First-principles data

formula; space group; system; functional; result
LaCu₂BiO₂Se₂; P4mm, No. 99; -; r²SCAN; "unit-cell parameter a 3.994 Å; unit-cell parameter c 8.897 Å"
AgAlSiS₄; I4̄, No. 82; -; r²SCAN; "unit-cell parameter a 5.719 Å; unit-cell parameter c 9.432 Å"
SnMoS₂Se₂; P1, No. 1; substitutional phosphorus on the sulfur site (site 1 of 4), 1 of 12 replaced; r2SCAN+rVV10; "unit-cell parameter a 3.401 Å; lattice constant b 6.482 Å; unit-cell parameter c 12.66 Å; average distance from the impurity site to the 3 nearest atoms 2.494 Å; relative change in volume per atom -0.526 %"
SbTe; P3̄m1, No. 164; substitutional lithium on the antimony site (site 2 of 3), 16.7% Li doping; r2SCAN+D3(BJ); "unit-cell parameter a 4.221 Å; unit-cell parameter c 23.46 Å; average distance from the impurity site to the 6 nearest atoms 2.922 Å; relative change in volume per atom -6.390 %"
YRhAl₄Ge₂; R3̄m, No. 166; -; r²SCAN; "unit-cell parameter a 4.096 Å; unit-cell parameter c 31.60 Å"
BaMgAu₂Al₂; P3̄m1, No. 164; substitutional potassium on the barium site, 1 of 9 replaced; r²SCAN; "unit-cell parameter a 4.498 Å; unit-cell parameter c 7.938 Å; average distance from the impurity site to the 14 nearest atoms 3.734 Å; relative change in volume per atom 0.006 %"
rutile stannic oxide; P4₂/mnm, No. 136; substitutional zirconium on the tin site, 25% Zr doping; HSE; "unit-cell parameter a 4.785 Å; unit-cell parameter c 3.206 Å; average distance from the impurity site to the 6 nearest atoms 2.090 Å; relative change in volume per atom 1.796 %"
tetragonal SrCuO₂; -; substitutional nickel on the copper site, 1 of 8 replaced; r²SCAN; "unit-cell parameter a 3.894 Å; unit-cell parameter c 3.456 Å; average distance from the impurity site to the 4 nearest atoms 1.916 Å; relative change in volume per atom -0.348 %"
Y6PtZn5; Cmmm; -; r²SCAN; "unit-cell parameter a 5.012 Å; lattice constant b 15.04 Å; unit-cell parameter c 7.095 Å; crystallographic density Dx 6.554 g/cm3; average nearest-neighbor distance 3.029 Å; shortest nearest-neighbor distance 3.008 Å"
Sr₂ZnPBi; P1̄, No. 2; substitutional germanium on the bismuth site, 1 of 6 replaced; r²SCAN; "unit-cell parameter a 4.415 Å; lattice constant b 7.664 Å; unit-cell parameter c 9.495 Å; average distance from the impurity site to the 2 nearest atoms 2.461 Å; relative change in volume per atom -1.460 %"
MgHg₂S₃; Cm, No. 8; -; r²SCAN; "unit-cell parameter a 7.155 Å; lattice constant b 12.39 Å; unit-cell parameter c 7.135 Å; crystallographic density Dx 5.811 g/cm3; average nearest-neighbor distance 2.499 Å; β angle of the conventional unit cell 109.5 deg"
Sc₆InN₇; R3̄, No. 148; -; r²SCAN; "unit-cell parameter a 8.479 Å; unit-cell parameter c 7.854 Å"
nevskite (BiSe); P-3m1; Ag substituting for Bi (site 2 of 3), 1 in 18; r2SCAN+D3(BJ); "unit-cell parameter a 4.158 Å; unit-cell parameter c 23.31 Å; average distance from the impurity site to the 6 nearest atoms 2.901 Å; relative change in volume per atom -2.923 %"
RbMnI₃; P6₃/mmc, No. 194; substitutional cobalt on the manganese site, 1 of 6 replaced; r²SCAN; "unit-cell parameter a 8.166 Å; unit-cell parameter c 6.859 Å; average distance from the impurity site to the 6 nearest atoms 2.821 Å; relative change in volume per atom -0.908 %"
Ag₇In₆; R3̄m, No. 166; -; r²SCAN; "unit-cell parameter a 5.714 Å; unit-cell parameter c 28.52 Å; crystallographic density Dx 8.923 g/cm3; average nearest-neighbor distance 2.898 Å; shortest nearest-neighbor distance 2.829 Å"
MgTiAuAg; F-43m; -; r²SCAN; unit-cell parameter a 6.497 Å